First-principles data

At the r2SCAN on r2SCAN+rVV10 geometries level, 2H-MoSe2 (P63/mmc) with V on 3.12% of the Mo sites (5.0×10²⁰ cm⁻³) (bulk layered crystal, periodic array of neutral dopants, at the undoped r2SCAN+rVV10 lattice, no spin-orbit coupling) (remark: not checked against measurements; the sampled k-points may miss some valleys) shows a depth of the Fermi level below the VBM of 0.202 eV and an EC − EF of 1.167 eV. According to HSE06 on r2SCAN geometries, InAs (F-43m) with Mg on 3.12% of the In sites (5.6×10²⁰ cm⁻³) (periodic array of neutral dopants, at the undoped r2SCAN+rVV10 lattice, no spin-orbit coupling) (remark: not checked against measurements) has a valence band maximum relative to the Fermi level in the undoped crystal with the same hole density and a uniform neutralising background of 0.193 eV. At the HSE06 on r2SCAN geometries level, bulk GaAs (F-43m) in which 3.7% of the arsenic sites are occupied by silicon (impurity density 8.1×10²⁰ cm⁻³) (periodically repeated neutral dopants, lattice constants fixed at the undoped r2SCAN values, no SOC) (remark: not checked against measurements) shows a valence band maximum relative to the Fermi level in the undoped crystal with the same hole density and a uniform neutralising background of 0.264 eV. At the LAK on r2SCAN geometries level, GaN:Be (P6_3mc, N_Be = 9.2×10²⁰ cm⁻³, substitutional on 2.08% of the Ga sublattice) (periodically repeated neutral dopants, lattice constants fixed at the undoped r2SCAN values, no SOC) (remark: not checked against measurements) shows a Fermi level depth below the valence band maximum (undoped host, rigid-band approximation, same hole concentration) of 0.133 eV and a Fermi-level density of states N(EF) for the same number of holes in rigid host bands of 1.1e+22 per eV per cm³. At the LAK on r2SCAN+rVV10 geometries level, Nb-doped 2H-WS₂ (P63/mmc) with 2% of W sites substituted (3.7×10²⁰ cm⁻³) (layered bulk, neutral dopants in a periodic supercell, undoped r2SCAN+rVV10 lattice parameters, without SOC) (remark: not checked against measurements) shows a Fermi level depth below the valence band maximum (undoped host, rigid-band approximation, same hole concentration) of 0.277 eV and a Fermi-level density of states N(EF) for the same number of holes in rigid host bands of 2.1e+21 per eV per cm³. According to DFT-r2SCAN, Si₃Ge (space group P-4m2) in which B replaces 6.25% of the Ge atoms (7.5×10²⁰ cm⁻³) (long-range-ordered alloy, regularly spaced neutral dopants, constrained to the pristine r2SCAN cell, no SO coupling) (remark: not checked against measurements) has a Fermi level depth below the valence band maximum (undoped host, rigid-band approximation, same hole concentration) of 0.285 eV and a Fermi-level density of states N(EF) for the same number of holes in rigid host bands of 4.4e+21 per eV per cm³. According to DFT-r2SCAN, InP (F-43m) with Be on 1.56% of the In sites (3.1×10²⁰ cm⁻³) (periodic array of neutral dopants, at the undoped r2SCAN+rVV10 lattice, no spin-orbit coupling) (remark: not checked against measurements) has a Fermi level depth below the valence band maximum (undoped host, rigid-band approximation, same hole concentration) of 0.112 eV and a Fermi-level density of states N(EF) for the same number of holes in rigid host bands of 4.2e+21 per eV per cm³. According to LAK on r2SCAN geometries, 4H-SiC (space group P6₃mc) in which Al replaces 2.78% of the Si atoms (1.3×10²¹ cm⁻³) (charge-neutral periodic doping, hexagonal site bonded to 4 carbon atoms, cell fixed to the undoped r2SCAN lattice, dopant site symmetry 3m, no spin-orbit interaction) (remark: not checked against measurements; another form is close in energy, and other methods may prefer it) has a depth of the Fermi level below the VBM of 0.169 eV and an EC − EF of 3.134 eV. According to HSE06 on r2SCAN+rVV10 geometries, 2H-MoS2 (P63/mmc) with Nb on 12.5% of the Mo sites (2.3×10²¹ cm⁻³) (bulk layered crystal, periodic array of neutral dopants, at the undoped r2SCAN+rVV10 lattice, no spin-orbit coupling) (remark: not checked against measurements) has a valence band maximum relative to the Fermi level in the undoped crystal with the same hole density and a uniform neutralising background of 0.745 eV. At the DFT-r2SCAN level, Si₃Ge (space group P-4m2) in which B replaces 2.08% of the Si atoms (7.5×10²⁰ cm⁻³) (ordered alloy, periodic array of neutral dopants, site beside 4 Si, at the undoped r2SCAN lattice, site symmetry -42m, no spin-orbit coupling) (remark: not checked against measurements; another form is close in energy, and other methods may prefer it) shows a Fermi level depth below the valence band maximum (undoped host, rigid-band approximation, same hole concentration) of 0.285 eV and a Fermi-level density of states N(EF) for the same number of holes in rigid host bands of 4.4e+21 per eV per cm³. According to TASK on r2SCAN geometries, Si3Ge (P-4m2) with B on 1.56% of the Ge sites (1.9×10²⁰ cm⁻³) (ordered alloy, periodic array of neutral dopants, at the undoped r2SCAN lattice, no spin-orbit coupling) (remark: not checked against measurements) has a depth of the Fermi level below the VBM of 0.137 eV and an EC − EF of 0.892 eV. At the LAK on r2SCAN geometries level, Si3Ge (P-4m2) with Al on 2.08% of the Ge sites (2.5×10²⁰ cm⁻³) (ordered alloy, periodic array of neutral dopants, at the undoped r2SCAN lattice, no spin-orbit coupling) (remark: not checked against measurements) shows a valence band maximum relative to the Fermi level in the undoped crystal with the same hole density and a uniform neutralising background of 0.143 eV. According to LAK on r2SCAN geometries, 4H-SiC (P63mc) with Al on 1.56% of the Si sites (7.6×10²⁰ cm⁻³) (periodic array of neutral dopants, site beside 4 C (hexagonal), at the undoped r2SCAN lattice, site symmetry 3m, no spin-orbit coupling) (remark: not checked against measurements; another form is close in energy, and other methods may prefer it) has a valence band maximum relative to the Fermi level in the undoped crystal with the same hole density and a uniform neutralising background of 0.137 eV. According to HSE06 on r2SCAN geometries, Cd-doped InP (F-43m, 6.25% of In sites substituted, 1.2×10²¹ cm⁻³) (periodic impurity array (q = 0), undoped r2SCAN+rVV10 latt. params., w/o SOC) (remark: not checked against measurements) has a depth of the Fermi level below the VBM of 0.266 eV and an EC − EF of 1.623 eV.